Computed values

[r2SCAN+D3(BJ)] 3R-niobium(IV) sulfide: atomic volume = 19.4 A^3/atom
[r²SCAN] rutile-type iridium(IV) oxide, -1% uniaxial strain along [100]: length of lattice vector c = 3.164 Å, mass per unit volume = 11.71 g cm⁻³, mean distance to the closest neighbouring atom = 1.957 Å, minimum distance from Ir to its nearest neighbors = 1.957 Å, longest Ir bond length in the first coordination shell = 1.993 Å, mean strain normal to the load axis = 0.425 %; vs observed: unstrained IrO2 (C4 (rutile) type, P42/mnm): a = 4.5, c = 3.15 Å; unstrained IrO2 (tetragonal, P42/mnm): density = 11.66 g/cm³
[DFT-LDA] Na2AlGaS4 (I-4) (remark: without LO-TO splitting): top zone-centre optical mode = 459 cm⁻¹
[OFR2] ScGaN2 (P2/m): atomic volume = 10.4 A^3/atom
[r2SCAN+D3(BJ)] P2Sb2S3 (R-3m): theoretical bandgap = 0.00 eV
[r2SCAN+D3(BJ)] 1T-platinum disulphide (P-3m1, #164), +3.38% shear strain between [1-100] and [0001]: E(ε) − E(0) = 1.625 meV/atom, tangential stress = 0.800 GPa
[GGA-PBEsol] InAlO₃ (R3m, #160), at 3 GPa: atomic volume = 10.8 A^3/atom
[HSEsol+SOC] InSnSb (P3m1, #156), -1.5% uniaxial strain along [0001]: atomic volume = 28.1 A^3/atom